Task: estimate the PBEsol result for interstitial N in InGaZnO4 in P2/m (with its cations ordered, in the lowest form on its migration path) (remark: a rival form or path lies close; not checked against measurements).
Answer: defect relaxation volume in charge state -1 at E_F = E_VBM 9.6 Å^3 and charge-state -1 relaxation volume, Fermi level pinned to the conduction band edge 6.3 Å^3

Task: estimate the PW6B95-D3(BJ)//ωB97X-D3(BJ) result for the reaction Rh(CH2CHCH2)3(g) + SiHCl3(g) → Rh(CH2CHCH2)2(SiCl3)(g) + CH3CHCH2(g) (remark: not checked against measurements).
Answer: H(TS) − H(separated reactants) at 298 K on the singlet (S = 0) surface 28.0 kJ/mol

Task: estimate the r2SCAN+rVV10 result for the removal of one surface atom as W(g) on W(110) slab, initially bare, with O surface coverage of 10.6 atoms per square nanometre (surface unit cell of 0.85 nm²) (remark: not checked against measurements; an upper bound).
Answer: removal energy at the easiest site found, with any ligands taken from the surface 10.45 eV

Task: estimate the PBEsol ΔSCF on r2SCAN+rVV10 geometries result for a surface Ta atom (bonded to 5 N, and to O of the adsorbate; 0.6 Å below the adsorbate-free surface's top heavy atom; one of 2 alike) beside reacted HCOOH (split into CHO2 (on Ta) and H (on N)) on bare cubic TaN(100), distorted (coverage 0.65 per nm²) (remark: its lab check passed, but had no case like this; the thin slab distorts; the surface is metastable, as it has a lower form; the slab is probably too thin, so it may be 0.4 eV off; its calibration, in a metal, may not carry over; other products may be lower).
Answer: binding energy E_b of the tantalum 4f7/2 level with respect to the Fermi energy after calibration to one experimental line 23.87 eV

Task: estimate the transition-state theory on optB88-vdW//r2SCAN+rVV10 result for MoCl5 adsorbed on a full inhibitor layer of acetylacetone (enol) (bound by Hacac → C5H7O2* + ½ H2; 2.7 per nm²), less one molecule per cell, on bare Cu(111) slab (1.48 nm² slab cell, gas phase at 10 Pa) (remark: not checked against measurements; with estimated vibrations).
Answer: lg θ_eq for molecular adsorption at 400 °C, with no reactions considered 0.0

Q: What does ωB97X-D3(BJ) give for gaseous AlH2(nPr) (name: dihydrido(propyl)aluminium)?
A: The Hirshfeld charge on Al is 0.49 e, the Hirshfeld charge q per single-atom H ligand on the central Al is -0.17 e and the Hirshfeld charge on the propyl ligand is -0.15 e.

Task: estimate the PBE0-D3(BJ)//ωB97X-D3(BJ) result for gaseous SnH2(NMe3) (name: dihydrido(trimethylamine)tin) (remark: not checked against measurements).
Answer: vertical IE 7.37 eV, AIE 6.92 eV, EA_ad (anion is a loosely bound fragment complex) 0.38 eV and vertical detachment energy of the anion (weakly bound fragments) 1.37 eV

Task: estimate the transition-state theory on optB88-vdW//r2SCAN+rVV10 result for the reaction [C4H10O3P]* + Ru(PhEt)(Et-chd) → [C4H10O3P]Ru(PhEt)* + Et-chd (Ru(PhEt)(Et-chd) = (1-ethyl-1,4-cyclohexadiene)(ethylbenzene)ruthenium) at a full inhibitor layer of butylphosphonic acid (bound by BuPO3H2 + OH* → PC4H10O3* + H2O; 0.7 per nm²) on methylated amorphous SiO2 with 2.8 Si-CH3/nm² and 1.4 OH/nm² (model of SiOCH) (1.45 nm² slab cell, gas phase at 10 Pa) (remark: not checked against measurements; from a constrained structure, not a true saddle; one patch of a glass that a learned potential made; the constraint may raise the top; the products lie above the transition state; the slab may have a lower form; with estimated vibrations).
Answer: log10(net TOF / s⁻¹) at 150 °C, without competing reactions -27.6, log10(net TOF / s⁻¹) at 250 °C, without competing reactions -22.3 and log10(net TOF / s⁻¹) at 350 °C, without competing reactions -18.7

Task: estimate the transition-state theory on r2SCAN+rVV10 result for the reaction Si-O + H2O → Si-OH + H-O of one molecule with one Si-O bond in amorphous SiOCN with 11% H (modelled as Si40O40N18C10H14) (at one 1.67 Å bond picked for a low product, with the attacked Si bonded to 3 O and 1 C, and the leaving O to 2 Si at an angle of 172° to the bond) (remark: not checked against measurements; the glass is a bond-switching model; no tunnelling or back reaction).
Answer: log10 of the frequency factor in s⁻¹ at 900 °C, zero-point term included 11.1

Q: What does one-shot HSE06 on r2SCAN+rVV10 orbitals and geometries give for an unsupported (110) nanosheet comprising 8 cationic layers of orthorhombic Pca21-HfO2 (polar axis ∥ c, double-sided HF adsorption at 3 per 36 Å² per face) (remark: not checked against measurements; sensitive to the arrangement of H; the k-mesh can miss a band edge)?
A: The mean ionization potential (IP) of the top and bottom surfaces is 8.67 eV, the electron affinity averaged over both surfaces is 2.35 eV and the calculated band-gap energy (counting any surface states) is 6.32 eV.

Q: What does RPBE ΔSCF on r2SCAN+rVV10 geometries give for an N atom (bonded to 2 C and Zr, and to Ir of the surface; one of 2 alike) of intact adsorbed Zr(NMe2)4 on Ir(111)-(2×2) with 0.25 ML of O in fcc sites (surface concentration Γ = 0.98 nm⁻²) (remark: not checked against measurements)?
A: The N 1s core-electron binding energy shift ΔCEBE relative to N with 2 C and Zr as bonded neighbours in Zr(NMe2)4 vapour, after adding the work function of the surface without the adsorbate is 0.50 eV.

Q: What does LAK on r2SCAN geometries give for a Zn atom (bonded to 4 O; 3.94 Å from the defect) at an O vacancy holding one H (charge -1; as H on metal; the missing O was bonded to 4 Zn; nearest metals Zn at 1.7 Å, Zn at 2.1 Å, Zn at 2.2 Å, Zn at 2.7 Å and Ga at 3.1 Å) in amorphous ternary oxide containing gallium and zinc in a mole ratio of 1 to 5 (remark: such values missed their lab check; a learned potential made the glass; it may ionize in a larger cell; metals trap two of the electrons, and in HSE06 such forms are almost never as stable as charge +1)?
A: The ⁶⁷Zn quadrupole coupling C_Q (eQV_zz/h) is -29.6 MHz.

Q: What does RPBE//rev-vdW-DF2 give for SiCl2 on Ni/Si-terminated NiSi(111) (remark: the same calculation in rev-vdW-DF2 missed its lab check on binding energies)?
A: The adsorption free energy in the harmonic approximation at 200 °C and 10 Pa is -0.47 eV, the adsorption free energy in the harmonic approximation at 300 °C and 10 Pa is -0.21 eV and the adsorption free energy in the harmonic approximation at 400 °C and 10 Pa is 0.04 eV.

Task: estimate the r2SCAN-D4//ωB97X-D3(BJ) result for the gas-phase dissociation Ru(C4H6) → Ru + 1,3-C4H6 (ligand: butadiene) (remark: not checked against measurements; an atom's spin-orbit lowering may be too small).
Answer: bond dissociation energy (BDE) at 0 K 2.44 eV

Q: What does r2SCAN+rVV10 give for a single O atom adsorbed on free-standing puckered SnS monolayer (remark: one charge is never the lowest in HSE06 (negative U); an unsure charge correction; such values missed their lab check)?
A: The (+/2+) charge transition level above the VBM is -0.26 eV, the (+/2+) charge transition level below the CBM is 2.13 eV, the ε(+2/+1) − E_vac is -5.21 eV, the (2-/-) charge transition level above the VBM is 1.08 eV, the (2-/-) charge transition level below the CBM is 0.79 eV and the ε(-1/-2) − E_vac is -3.87 eV.

Q: What does r2SCAN+rVV10 give for free-standing wz-GaN(11-20) (bulk space group P6_3mc, thickness of 10 cation layers) (NH3 uptake: 1 per 29 Å² per face) (remark: not checked against measurements; sensitive to the arrangement of H)?
A: The absolute difference in E_vac between the top and bottom surfaces is 0.00 eV and the ionisation potential shift relative to the clean slab (measured from the bulk valence band maximum, averaged over the two faces) is -0.65 eV.